First-principles data

monoclinic Ge9Si7 (No. 6), +2.4% biaxial strain in the (100) plane by Tersoff (force field) → volume per atom 22.2 Å^3/atom
monoclinic WTa (No. 11) by EAM (force field) → volume per atom 16.8 Å^3/atom